r2SCAN on HSE06 geometries run on alpha-Al2O3 (R-3c), Ru(Al) center, charge -2, spin 1/2, about C1 symmetry, nucleus: O with 3 Al at 1.77 to 1.90 Å and 1 Ru at 2.10 Å, 2.1 Å from the atom with the most spin (remark: this charge is never the stable one) finished: e²qQ/h for ¹⁷O = 2.18 MHz, net spin within the atom's Voronoi cell = 0.004 electrons
r2SCAN on HSE06 geometries run on magnesium oxide (MgO), Co(Mg) center, charge 0, spin 3/2, about D2h symmetry, nucleus: O with 5 Mg at 2.09 to 2.10 Å and 1 Co at 2.12 Å, 2.12 Å from the atom with the most spin, mean of 2 alike finished: e²qQ/h for ¹⁷O = -1.21 MHz, net spin within the atom's Voronoi cell = 0.058 electrons
r2SCAN on HSE06 geometries run on baddeleyite (ZrO2), Cl(O)-La(Zr) complex, charge -1, spin 1/2, on the O site with 3 Zr at a mean 2.09 Å, about C1 symmetry, nucleus: O with 4 Zr at 2.13 to 2.30 Å, 3.76 Å from the atom with the most spin finished: e²qQ/h for ¹⁷O = -0.45 MHz, net spin within the atom's Voronoi cell = 0.021 electrons
r2SCAN on HSE06 geometries run on baddeleyite-type HfO2, Mg(Hf)-Ta(Hf) complex, charge -2, spin 1/2, about C1 symmetry, nucleus: O with 1 Ta at 2.02 Å and 2 Hf at 2.06 to 2.11 Å, 2.02 Å from the atom with the most spin finished: e²qQ/h for ¹⁷O = -1.43 MHz, net spin within the atom's Voronoi cell = 0.035 electrons
PBEsol on HSE06 geometries run on rutile TiO2, Co(Ti) center, charge -1, spin 2, about D2h symmetry, nucleus: O with 3 Ti at 1.94 to 1.99 Å, 4.5 Å from the atom with the most spin, mean of 2 alike (remark: the ground state is unsure; the sign means little, as η is near 1) finished: e²qQ/h for ¹⁷O = 1.05 MHz
r2SCAN on HSE06 geometries run on hafnon (HfSiO4), Si(Hf)-Si(Hf) complex, charge -1, spin 1/2, about C1 symmetry, nucleus: O with 2 Si at 1.64 to 2.07 Å and 1 Hf at 2.18 Å, 2.07 Å from the atom with the most spin (remark: this charge is never the stable one) finished: e²qQ/h for ¹⁷O = 3.76 MHz, net spin within the atom's Voronoi cell = 0.068 electrons
r2SCAN on HSE06 geometries run on cubic Y2O3 (Ia-3), Cu on Y's site, charge -1, spin 1/2, on the Y site with 6 O at a mean 2.28 Å, about C1 symmetry, nucleus: O with 1 Cu at 2.13 Å and 3 Y at 2.24 to 2.34 Å, 2.13 Å from the atom with the most spin finished: e²qQ/h for ¹⁷O = -2.97 MHz, net spin within the atom's Voronoi cell = 0.103 electrons
r2SCAN on HSE06 geometries run on beta-Ga2O3 (C2/m), Mn(Ga) center, charge -1, spin 5/2, on the Ga site with 6 O at a mean 2.00 Å, about Cs symmetry, nucleus: O with 2 Ga at 1.80 Å and 1 Mn at 2.06 Å, 2.06 Å from the atom with the most spin finished: e²qQ/h for ¹⁷O = 5.64 MHz, net spin within the atom's Voronoi cell = 0.061 electrons
r2SCAN on HSE06 geometries run on zircon (ZrSiO4), F(O)-N(O) complex, charge +1, spin 1/2, about Cs symmetry, nucleus: O with 1 Si at 1.63 Å and 2 Zr at 2.12 to 2.30 Å, 2.78 Å from the atom with the most spin, mean of 2 alike finished: e²qQ/h for ¹⁷O = -2.49 MHz, net spin within the atom's Voronoi cell = 0.029 electrons
r2SCAN on HSE06 geometries run on alpha-quartz GeO2 (P3_121), F(O)-Si(Ge) complex, charge 0, spin 1/2, about C1 symmetry, nucleus: O with 2 Ge at 1.73 to 1.78 Å, 1.78 Å from the atom with the most spin (remark: this charge is never the stable one) finished: e²qQ/h for ¹⁷O = -7.20 MHz, net spin within the atom's Voronoi cell = 0.092 electrons
r2SCAN on HSE06 geometries run on α-quartz SiO2 (P3_221), Re(Si) center, charge 0, spin 1/2, about C2 symmetry, nucleus: O with 1 Si at 1.62 Å and 1 Re at 1.89 Å, 1.89 Å from the atom with the most spin, mean of 2 alike finished: e²qQ/h for ¹⁷O = -4.58 MHz, net spin within the atom's Voronoi cell = 0.066 electrons
r2SCAN on HSE06 geometries run on hafnium zirconium oxide (HfZrO4) (Pc), Zn(Hf) center, polar orthorhombic phase, Hf and Zr in alternate (001) planes, charge -1, spin 1/2, about C1 symmetry, nucleus: O with 1 Zn at 2.09 Å, 1 Hf at 2.26 Å and 1 Zr at 2.28 Å, with the most spin (remark: this charge is never the stable one) finished: e²qQ/h for ¹⁷O = -12.4 MHz, net spin within the atom's Voronoi cell = 0.763 electrons